First-principles data

Pt2Si in I4/mmm, free-standing 0.41 nm thick (112) film, 2 atomic layers by r2SCAN (remark: not checked against measurements) -> excess energy over the bulk crystal (0 K) 0.771 eV/atom, excess energy per nominal surface area (0 K) 1.63 J/m²
monoclinic HfO2 in P21/c, Mg on Hf's site next to Si on Hf's site, charge -1, spin 1/2, about C1 symmetry, nucleus: O with 1 O at 2.08 Å and 3 Hf at 2.09 to 2.15 Å, 2.08 Å from the atom with the most spin by r2SCAN on HSE06 geometries (remark: this charge is never the stable one; in a test radical the isotropic part was over 25% off the all-electron value) -> isotropic ¹⁷O hyperfine coupling a -98.3 MHz, axial ¹⁷O hyperfine coupling b (A∥ = a + 2b) -72.3 MHz
diamond(100)-(2×1), with one H on each dimer atom, after adsorbing 7.9 O per nm², removal of one surface atom as CO(g), 1.01 nm² supercell by rev-vdW-DF2//r2SCAN+rVV10 (remark: not checked against measurements; an upper bound) -> removal energy (at the easiest site found, with any ligands taken from the surface) 4.54 eV
(101)-oriented alpha-cristobalite SiO2 with 4.9 Q3 Si-OH surface sites per nm², band of the Si-O stretch of OH bonded to Si (mixed with the motion of the slab's own bonds; the higher in wavenumber of 2 such; 2 modes per cell) at the reacting site after the step O-SiMe3* + SiH2Cl2 → O-SiH2Cl* + SiMe3Cl (earlier: SiMe3(NMe2) binds at O-H and loses NMe2 as HNMe2), 1.6 nm² surface cell by rev-vdW-DF2 (remark: not checked against measurements; the product may have lower forms) -> infrared intensity (per cell, field normal to the surface) 63 km/mol